Calculated properties

Q: What does HSE06 on r2SCAN geometries give for an In atom (neighbours O at 2.06, 2.19, 2.20 and 2.20 Å; nearest metal Zn at 3.00 Å; 2.22 Å from the defect) with the most spin in its sphere at an O vacancy (charge +1; the missing O was bonded to 1 In and 3 Zn; nearest metals Zn at 1.9 Å, Zn at 2.0 Å, In at 2.2 Å, Zn at 2.4 Å and Ga at 3.4 Å) in amorphous InGaZnO4 (a-InGaZnO4) (remark: a learned potential made the glass; it may ionize in a larger cell; this form is never the stable one in HSE06)?
A: The net s spin on the atom (in its PAW sphere) is 0.180 electrons, the net p spin on the atom (in its PAW sphere) is 0.048 electrons and the net d spin on the atom (in its PAW sphere) is 0.004 electrons.

Task: estimate the r²SCAN result for an O atom (neighbours Ga at 1.82 Å (which has 4 O), Ga at 1.85 Å (4 O), Zn at 1.90 Å (3 O); 2.76 Å from the defect) at an O vacancy holding two H (charge +1; as H2; the missing O was bonded to 1 In and 2 Ga; nearest metals Ga at 2.1 Å, In at 2.5 Å, Ga at 2.6 Å, Ga at 2.9 Å and Ga at 3.4 Å) in a-InGaZnO (In:Ga:Zn = 1:4:1) (remark: a learned potential made the glass; this form is never the stable one in HSE06).
Answer: net s spin on the atom (in its PAW sphere) 0.003 electrons and net p spin on the atom (in its PAW sphere) 0.045 electrons

Q: What does HSE06 on r2SCAN geometries give for an O atom (neighbours Zn at 2.00 Å (which has 4 O), In at 2.13 Å (5 O), In at 2.14 Å (6 O); H at 2.27 Å; 2.27 Å from the defect) at interstitial H (charge 0; as H on metal; nearest metals Zn at 1.9 Å, In at 2.1 Å, In at 2.4 Å, Zn at 2.8 Å and In at 3.3 Å) in a-InGaZnO (In:Ga:Zn = 3:1:2) (remark: a learned potential made the glass; the structure isn't a minimum in HSE06; this form is never the stable one in HSE06)?
A: The net s spin on the atom (in its PAW sphere) is 0.006 electrons and the net p spin on the atom (in its PAW sphere) is 0.159 electrons.

Task: estimate the LAK on r2SCAN geometries result for a Ga atom (neighbours O at 1.86, 1.90, 1.92, 1.98 and 2.07 Å; nearest metal Ga at 2.87 Å; 4.14 Å from the defect) at an O vacancy (charge +1; the missing O was bonded to 1 In and 2 Ga; nearest metals Ga at 1.5 Å, Ga at 2.1 Å, In at 2.2 Å, Ga at 3.4 Å and Ga at 3.4 Å) in amorphous In-Ga oxide (In:Ga = 1:2) (remark: a learned potential made the glass; this form is never the stable one in HSE06).
Answer: net s spin on the atom (in its PAW sphere) 0.001 electrons, net p spin on the atom (in its PAW sphere) 0.002 electrons and net d spin on the atom (in its PAW sphere) 0.001 electrons

Q: What does LAK on r2SCAN geometries give for an In atom (neighbours O at 2.13, 2.17, 2.25, 2.32 and 2.34 Å; nearest metal Ga at 3.08 Å; 2.16 Å from the defect) with the most spin in its sphere at an O vacancy (charge +1; the missing O was bonded to 1 In, 1 Ga and 1 Zn; nearest metals In at 2.2 Å, Ga at 2.5 Å, Zn at 2.6 Å, Zn at 2.7 Å and In at 3.4 Å) in a-InGaZnO (In:Ga:Zn = 3:2:1) (remark: a learned potential made the glass; it may ionize in a larger cell; this form is never the stable one in HSE06)?
A: The net s spin on the atom (in its PAW sphere) is 0.126 electrons, the net p spin on the atom (in its PAW sphere) is 0.043 electrons and the net d spin on the atom (in its PAW sphere) is -0.001 electrons.

Task: estimate the LAK on r2SCAN geometries result for an In atom (neighbours O at 2.11, 2.13, 2.13, 2.28, 2.32 and 2.38 Å; nearest metal Ga at 3.06 Å; 5.18 Å from the defect) at an O vacancy (charge +1; the missing O was bonded to 1 In, 1 Ga and 1 Zn; nearest metals Ga at 1.8 Å, Zn at 1.9 Å, In at 2.4 Å, Zn at 3.3 Å and Zn at 3.4 Å) in a-InGaZnO (In:Ga:Zn = 2:1:2) (remark: a learned potential made the glass; this form is never the stable one in HSE06).
Answer: net s spin on the atom (in its PAW sphere) 0.001 electrons, net p spin on the atom (in its PAW sphere) 0.001 electrons and net d spin on the atom (in its PAW sphere) 0.000 electrons

Q: What does r²SCAN give for a Zn atom (neighbours O at 1.88, 1.99, 2.02 and 2.13 Å; nearest metal Zn at 2.79 Å; 4.58 Å from the defect) at an O vacancy (charge +1; the missing O was bonded to 2 In and 1 Zn; nearest metals In at 2.0 Å, Zn at 2.1 Å, In at 2.2 Å, Ga at 3.5 Å and In at 3.5 Å) in a-InGaZnO (In:Ga:Zn = 4:2:3) (remark: a learned potential made the glass; it may ionize in a larger cell; this form is never the stable one in HSE06)?
A: The net s spin on the atom (in its PAW sphere) is 0.006 electrons, the net p spin on the atom (in its PAW sphere) is 0.004 electrons and the net d spin on the atom (in its PAW sphere) is 0.001 electrons.

Task: estimate the LAK on r2SCAN geometries result for an O atom (neighbours Ga at 1.83 Å (which has 4 O), Ga at 1.94 Å (5 O), In at 2.17 Å (5 O); 3.33 Å from the defect) at an O vacancy (charge +1; the missing O was bonded to 2 In and 2 Zn; nearest metals In at 1.9 Å, In at 2.3 Å, Zn at 2.3 Å, Zn at 2.4 Å and Zn at 3.4 Å) in a-InGaZnO (In:Ga:Zn = 1:3:2) (remark: a learned potential made the glass; this form is never the stable one in HSE06).
Answer: net s spin on the atom (in its PAW sphere) 0.005 electrons and net p spin on the atom (in its PAW sphere) 0.044 electrons